{"compound": "gaseous Hf(NiPr2)(OMe)3", "system": "name: (diisopropylamido)trimethoxohafnium", "method": "B2GP-PLYP-D3(BJ)//ωB97X-D3(BJ)", "remark": "not checked against measurements; the ion is at best metastable", "EA_adiab [eV]": -0.72, "first VDE of the corresponding monoanion [eV]": 0.38}
{"compound": "gaseous Cu(nacnac)(SMe2)", "system": "name: (dimethyl sulfide)(N,N'-dimethyl-2,4-pentanediiminato)copper", "method": "PBE0-D3(BJ)//ωB97X-D3(BJ)", "remark": "not checked against measurements; the ion is at best metastable; a dipole-bound anion wouldn't show in this basis", "adiabatic electron affinity (optimised anion fragmented but still loosely held together) [eV]": -0.72}
{"compound": "gaseous CuCl2", "system": "name: copper dichloride", "method": "CCSD(T)//ωB97X-D3(BJ)", "EA_adiab [eV]": 4.38}
{"compound": "gaseous MgCp(NEt2)", "system": "name: (cyclopentadienyl)(diethylamido)magnesium", "method": "r²SCAN-D4//ωB97X-D3(BJ)", "remark": "not checked against measurements; the ion is at best metastable", "EA_adiab [eV]": 0.00, "first VDE of the corresponding monoanion [eV]": 0.87}
{"compound": "gaseous MgH(NEt2)", "system": "name: (diethylamido)hydridomagnesium", "method": "PBE0-D3(BJ)//ωB97X-D3(BJ)", "remark": "not checked against measurements; the ion is at best metastable", "EA_adiab [eV]": 0.20, "first VDE of the corresponding monoanion [eV]": 0.97}
{"compound": "gaseous TiCl4(NCMe)", "system": "name: (acetonitrile)tetrachlorotitanium", "method": "B2GP-PLYP-D3(BJ)//ωB97X-D3(BJ)", "remark": "not checked against measurements; the ion may have a lower form", "adiabatic electron affinity (optimised anion fragmented but still loosely held together) [eV]": 2.67}
{"compound": "gaseous As(NEt2)2(OH)", "system": "name: bis(diethylamino)(hydroxy)arsine", "method": "r²SCAN-D4//ωB97X-D3(BJ)", "remark": "not checked against measurements; the ion is at best metastable", "EA_adiab [eV]": -0.37, "first VDE of the corresponding monoanion [eV]": 1.28}
{"compound": "gaseous Cu(Me-amd)2", "system": "name: bis(N,N'-dimethylacetamidinato)copper", "method": "r²SCAN-D4//ωB97X-D3(BJ)", "remark": "not checked against measurements; the double hybrid and the other functionals disagree", "adiabatic electron affinity including structural rearrangement of the anion [eV]": 1.78}